{"formula": "gaseous MoF2Cl3", "case": "name: trichlorodifluoromolybdenum", "xc": "binary-encounter-Bethe (BEB) theory on G0W0 levels//ωB97X-D3(BJ)", "remark": "not checked against measurements", "total electron-impact ionization cross section at 100 eV [Å²]": 16.2, "total electron-impact ionization cross section at 200 eV [Å²]": 13.2, "total electron-impact ionization cross section at 500 eV [Å²]": 7.98, "total electron-impact ionization cross section at 1000 eV [Å²]": 4.89}
{"formula": "threefold-coordinated Si with back bonds to one Ge, one O and one Si near the interface of HfO2/SiO2 on Si-strained Si0.5Ge0.5(001)", "case": "0.7 Å into the Si0.5Ge0.5 from interface 1, the upper (001) face of Si0.5Ge0.5 against SiO2, total charge +1, reaction: Si-H + H on an anion → bare Si + H2", "xc": "HSE06", "remark": "one path at one site in one model; this method missed its lab check", "forward barrier [eV]": 0.26, "reverse barrier [eV]": 0.22, "reaction energy (final less initial state) [eV]": 0.04}
{"formula": "non-crystalline In-Zn oxide of metal composition In:Zn = 5:1", "case": "O atom (neighbours In at 2.06 Å (which has 5 O), In at 2.16 Å (5 O), In at 2.32 Å (6 O); 2.36 Å from the defect) at an O vacancy (charge +2; the missing O was bonded to 4 In; nearest metals In at 2.1 Å, In at 2.2 Å, In at 2.4 Å, In at 2.8 Å and In at 3.6 Å), 1 eV broadening, energy scale calibrated to ZnO's measured peak", "xc": "r2SCAN with a full core hole", "remark": "not checked against measurements; a learned potential made the glass", "peak cross-section of the O K-edge absorption (1st of 4 peaks) [Mb]": 0.80, "peak cross-section of the O K-edge absorption (2nd of 4 peaks) [Mb]": 0.64, "peak cross-section of the O K-edge absorption (3rd of 4 peaks) [Mb]": 0.44, "peak cross-section of the O K-edge absorption (4th of 4 peaks) [Mb]": 0.42}
{"formula": "bare a-Al2O3 surface", "case": "C atom (in C2H3O2; bonded to 3 H and C) of reacted acetic acid (split into C2H3O2 (on Al) and H (on O)), coverage 0.90 per nm²", "xc": "r2SCAN ΔSCF on r2SCAN+rVV10 geometries", "remark": "not checked against measurements; one small patch, and a learned potential made the glass; other products may be lower", "core-level C 1s binding-energy shift (relative to C bonded to 3 H and C in gaseous AcOH) [eV]": -0.53, "initial-state part of the C 1s shift (relative to C bonded to 3 H and C in gaseous AcOH) [eV]": 0.19, "final-state (screening) part of the C 1s shift (relative to C bonded to 3 H and C in gaseous AcOH) [eV]": -0.72}
{"formula": "α-cristobalite SiO2 cut along the (101) plane and hydroxylated to 4.9 Q³ Si–OH groups per nm²", "case": "etch step (*O)3SiF + H2O(g) → (*O)2SiF(OH) + *OH (H2O breaking the Si-O back bond; biaxially strained by -2%), 1.57 nm² cell", "xc": "transition-state theory on HSE06-D3(BJ)//r2SCAN+rVV10", "remark": "r2SCAN+rVV10 missed its lab check on barriers; a higher saddle may lie on the way", "log10 of the rate of crossing the barrier in s⁻¹ (from the gas at 1 Torr, per free site, 25 °C)": -18.1, "log10 of the rate of crossing the barrier in s⁻¹ (from the gas at 1 Torr, per free site, 250 °C)": -9.6, "log10 of the rate of crossing the barrier in s⁻¹ (from the gas at 1 Torr, per free site, 600 °C)": -4.9, "log10 of the rate constant of crossing the barrier in s⁻¹ (from the adsorbed state, 25 °C)": -18.1, "log10 of the rate constant of crossing the barrier in s⁻¹ (from the adsorbed state, 250 °C)": -5.3, "log10 of the rate constant of crossing the barrier in s⁻¹ (from the adsorbed state, 600 °C)": 1.5}
{"formula": "amorphous InGaZnO4 bearing 6.9 OH groups per square nanometer", "case": "F atom (in a molecule with no bond to the surface; bonded to Cl) of intact adsorbed ClF3, coverage 0.86 per nm²", "xc": "PBEsol ΔSCF on r2SCAN+rVV10 geometries", "remark": "not checked against measurements; one small patch, and a learned potential made the glass; the surface is metastable, as it has a lower form; at best metastable, as a reacted form is lower; less sure, as electrons probably drifted into a level that the hole pulls down", "core-level F 1s binding-energy shift (relative to F bonded to Cl in gaseous ClF3, 1.71 Å from its heavy neighbour) [eV]": -2.62}
{"formula": "β-Si3N4(0001) with 6.0 NH2 and 6.0 NH per nm²", "case": "reaction N-Si(SiCl3)Cl2* + NH2 → N-Si(SiCl3)Cl(NH2)* + Cl (ligand's substitution by a radical; following N-H* + Si2Cl6 → N-Si(SiCl3)Cl2* + HCl; the grafted Si is bonded to one NH of the surface; SiCl3 = trichlorosilyl), 1.50 nm² cell", "xc": "r2SCAN+rVV10", "remark": "not checked against measurements; a state is metallic, and so sensitive to the k-mesh; the surface has already gained unpaired spins", "adsorption energy before reaction (negative if bound) [eV]": -1.34}
{"formula": "Mo3Si", "sg": "Pm-3n", "case": "B trapped at a vacancy of Si, B next to 12 Mo, including the vacancy's formation, B taken from α-rhombohedral B, removed Si referred to the pure element", "xc": "RPBE on rescaled r2SCAN geometries", "remark": "not checked against measurements", "solution energy (without zero-point energy) [eV]": 1.84}
{"formula": "bixbyite Y2O3", "case": "Si-for-Y substitution complexed with a F-for-O substitution, in its lowest form at each charge", "xc": "DD-r2SCAN", "remark": "not checked against measurements", "relaxation volume (charge +2, Fermi level at the valence band top) [Å³]": -11.7, "relaxation volume (charge +2, Fermi level at the conduction band bottom) [Å³]": -2.3, "slope of the formation energy with tensile biaxial strain in the (001) plane (charge +2, Fermi level at the valence band top, minimum over orientations) [meV/%]": 82, "slope of the formation energy with tensile biaxial strain in the (001) plane (charge +2, Fermi level at the valence band top, maximum over orientations) [meV/%]": 131, "slope of the formation energy with tensile strain under uniaxial stress along [110] (charge +2, Fermi level at the valence band top, minimum over orientations) [meV/%]": 19, "slope of the formation energy with tensile strain under uniaxial stress along [110] (charge +2, Fermi level at the valence band top, maximum over orientations) [meV/%]": 69}
{"formula": "diamond cubic Si", "sg": "Fd-3m, cubic", "case": "Zn on a lattice site complexed with Te on a lattice site, charge +1, spin 1/2, about Cs symmetry, nucleus: Si with 4 Si at 2.36 to 2.37 Å, 2.36 Å from the atom with the most spin, mean of 2 alike", "xc": "PBEsol on HSE06 geometries", "remark": "probably depends on the cell's size", "net spin on the atom (in its Voronoi cell) [electrons]": 0.027}
{"formula": "t-phase HfO2 (space group P42/nmc) with 12.5 cation% Y and 6.25 cation% W", "case": "stress-free, one quasi-random Hf26Y4W2O64 cell", "xc": "r2SCAN+rVV10", "remark": "not checked against measurements; the tetragonal cell is distorted, and is tetragonal only on average", "mean optical permittivity": 4.76}
{"formula": "HfO2", "sg": "Pca21", "case": "interstitial H next to interstitial O, charge -3, C1 symmetry, local vibrational mode: the 4th highest of 4, mostly of atoms other than the defect's H and O", "xc": "r2SCAN", "remark": "may lie within the host's longitudinal optical band", "share of the mode's kinetic energy (on a nearby O)": 0.45, "share of the mode's kinetic energy (on an O 2.30 Å from the defect's O)": 0.14, "share of the mode's kinetic energy (on the defect's O)": 0.09, "share of the mode's kinetic energy (on an O 2.36 Å from the defect's O)": 0.03}
{"formula": "H elimination from adsorbed Si3H8 to adsorbed SiH3SiH2SiH2 on Si-terminated PtSi(011) (lattice axes b < a < c) carrying 5.1 F/nm²", "case": "1.58 nm² cell", "xc": "RPBE//rev-vdW-DF2", "reverse activation barrier from the separately adsorbed products [eV]": 0.50}
{"formula": "CuAu-I ordered InGaAs2", "sg": "P-4m2", "case": "Sn on In's site next to a vacancy of In, an ordered alloy, in its lowest form at each charge", "xc": "r2SCAN", "remark": "not checked against measurements", "lowest principal value of the elastic dipole (positive if it expands the crystal) (charge -1, Fermi level at the valence band top) [eV]": -16.7, "middle principal value of the elastic dipole (positive if it expands the crystal) (charge -1, Fermi level at the valence band top) [eV]": -8.9, "highest principal value of the elastic dipole (positive if it expands the crystal) (charge -1, Fermi level at the valence band top) [eV]": -6.1}
{"formula": "bare monoclinic ZrO2(-111)", "case": "reaction SiH(NMe2)3 → SiH(NMe2)2* + NMe2* (dissociative adsorption), 1.33 nm² cell", "xc": "r2SCAN+rVV10", "remark": "this method missed its lab check on barriers; no saddle was found; the barrier from the intact adsorbed state is unknown", "activation barrier (from the start of the path) [eV]": 0.00}
{"formula": "reaction Rh(hfac)(CO)2* → Rh(CO)2* + hfac* on Rh(111) precovered with 10.2 Si per nm²", "case": "1.57 nm² cell, hfac: hexafluoroacetylacetonate", "xc": "harmonic transition-state theory on r2SCAN+rVV10//rev-vdW-DF2", "remark": "the same calculation in rev-vdW-DF2 missed its lab check on clean surfaces' barriers; the surface itself rearranges; the slab's lower magnetic state isn't used; may be too fast, as any rise to the separated fragments isn't counted", "log10 of the forward rate constant in s⁻¹ (200 °C)": 10.3, "log10 of the forward rate constant in s⁻¹ (300 °C)": 10.8, "log10 of the forward rate constant in s⁻¹ (400 °C)": 11.2}
{"formula": "magnesium-doped HfO2 in the polar Pca2_1 phase, Mg on 6.25% of cation sites with compensating V_O on 3.12% of O sites", "case": "clamped to the polar phase's (111) plane at +2% biaxial strain, in its own lowest orientation, one quasi-random Hf30Mg2O62 cell", "xc": "HSE06 on r2SCAN+rVV10 geometries", "remark": "not checked against measurements", "highest filled level relative to the polar Pca21 film's (aligned at the anions) [eV]": 0.03, "lowest empty level relative to the polar Pca21 film's (aligned at the anions) [eV]": 0.14}
{"formula": "non-crystalline In-Zn oxide of metal composition In:Zn = 1:1", "case": "In atom (bonded to 6 O; 3.83 Å from the defect) at an O vacancy with one H 2.3 Å away (charge -1; as H on metal; the missing O was bonded to 1 In and 3 Zn; the metals nearest to the vacant site are In at 1.5 Å, Zn at 1.7 Å, Zn at 1.9 Å, Zn at 2.4 Å and Zn at 3.4 Å)", "xc": "r2SCAN", "remark": "not checked against measurements; a learned potential made the glass; it may ionize in a larger cell; metals trap two of the electrons, and in HSE06 such forms are almost never as stable as charge +1; without the cell's charged background, about 0.2 eV higher per unit of positive charge; with the core hole its sign may differ", "initial-state In 1s binding-energy shift (relative to its element's mean in the defect-free film) [eV]": -0.01, "initial-state In 1s binding-energy shift (relative to the same atom without the defect) [eV]": 0.20}
{"formula": "polar orthorhombic (Pca21) Hf0.5Zr0.5O2 with Sr on 6.25% of the cation sites and W on 6.25% of the cation sites", "case": "stress-free, one quasi-random Hf14Zr14Sr2W2O64 cell", "xc": "r2SCAN+rVV10", "effective coordination number of W": 6.1, "mean bond length of W [Å]": 1.964, "effective coordination number of O": 3.2, "mean bond length of O [Å]": 2.121}
{"formula": "tetragonal (P42/nmc) ZrO2 with Ga on 3.12% of the cation sites and V on 3.12% of the cation sites", "case": "stress-free, one quasi-random Zr30GaVO64 cell", "xc": "PBEsol", "remark": "the same calculation in r2SCAN+rVV10 missed its lab check", "energy relative to the polar Pca21 phase [meV per formula unit]": -6.5}
{"formula": "H-terminated Ge(111) (one H per surface Ge atom)", "case": "etch step (*Ge)2GeF2 + H2O(g) → (*Ge)GeF2(OH) + *GeH (H2O breaking the Ge-Ge back bond; once the site has reacted with 1 HF), 1.25 nm² cell", "xc": "HSE06-D3(BJ)//r2SCAN+rVV10 with a ωB97M-V cluster correction", "remark": "r2SCAN+rVV10 missed its lab check on barriers", "activation barrier (from the adsorbed state) [eV]": 1.71, "transition-state energy (relative to the separated reactants) [eV]": 1.38, "reverse barrier [eV]": 1.23}
{"formula": "anatase cell of 16 TiO2 units in which bismuth replaces 1 of the titanium atoms and fluorine replaces 1 of the oxygen atoms", "case": "lowest arrangement found, stress-free, space group P1, the ideal anatase cell's axes a ≤ b", "xc": "LDA", "remark": "the same calculation in PBEsol on the r2SCAN+rVV10 structure missed its lab check; functionals give different space groups", "optical permittivity along a": 6.48, "optical permittivity along b": 6.86, "optical permittivity along c": 6.26}
{"formula": "LiF(100)", "case": "ligand transfer F* + SiI4 → I* + SiFI3, which hands I to a top Li atom (originally bonded to 5 F), 1.18 nm² cell", "xc": "r2SCAN+rVV10", "remark": "this method missed its lab check on barriers", "activation barrier (from the adsorbed state) [eV]": 1.01, "transition-state energy (relative to the separated reactants) [eV]": 0.52, "reverse barrier (from the adsorbed products) [eV]": 0.19}
{"formula": "rearranged surface-fluorinated wz-ZnO(10-10) slab bearing F, with a further 2 F substituted for each of 2.2 O atoms per nm²", "case": "reaction O(surface) + F2(g) → 2 F(surface) + 1/2 O2(g), 1.34 nm² cell", "xc": "r2SCAN+rVV10", "remark": "not checked against measurements; a rebuilt layer, which a real surface needn't reach", "mean reaction energy (from zero up to this coverage) [eV]": -4.30}